Simulation summary

Crystal	System	Theory	Remark	Bader effective charge of the In being attacked [e]	Bader charge q(O) of the leaving atom [e]	Bader effective charge of the N atom originating from the molecule [e]	Bader charge of the transferred hydrogen [e]
amorphous phase of In2O3	reaction In-O + NH3 → In-NH2 + H-O of one molecule with one In-O bond, at one 2.16 Å bond picked as typical, with the attacked In bonded to 6 O, and the leaving O to 4 In at angles of 100°, 110° and 127° to the bond, with the molecule beside it, before it reacts	r2SCAN+rVV10	a learned potential made the glass; other bonds change too	1.92	-1.27	-1.36	0.44